crystal, symmetry, method, result
monoclinic Y6GeSe5, C2/m, DFT-r2SCAN, first-neighbor distance r(Y–Ge) 2.81 Å; first-neighbor distance r(Y–Se) 2.89 Å
tetragonal AlVMn2, P4/mmm, DFT-r2SCAN, first-neighbor distance r(Mn–V) 2.60 Å; first-neighbor distance r(Mn–Al) 2.66 Å
rhombohedral Sn2Ni3, R-3m, DFT-r2SCAN, Ni–Ni nearest-neighbor distance 2.52 Å; first-neighbor distance r(Ni–Sn) 2.58 Å
monoclinic Rh2SiSb, P2_1/m, DFT-r2SCAN, first-neighbor distance r(Rh–Si) 2.38 Å; first-neighbor distance r(Rh–Sb) 2.63 Å
tetragonal PdCoV2, P4/mmm, DFT-r2SCAN, first-neighbor distance r(V–Co) 2.52 Å; Pd–Pd nearest-neighbor distance 2.66 Å
monoclinic Au6Ge2Sb, C2/m, DFT-r2SCAN, first-neighbor distance r(Au–Ge) 2.60 Å; first-neighbor distance r(Au–Sb) 2.76 Å
monoclinic USc2Rb2S6, C2/m, r2SCAN+rVV10, first-neighbor distance r(Sc–S) 2.60 Å; first-neighbor distance r(U–S) 2.70 Å; first-neighbor distance r(Rb–S) 3.27 Å
tetragonal Cu2Ni9Cr, P4/mmm, DFT-r2SCAN, first-neighbor distance r(Ni–Cu) 2.47 Å; Ni–Ni nearest-neighbor distance 2.47 Å; first-neighbor distance r(Cr–Ni) 2.48 Å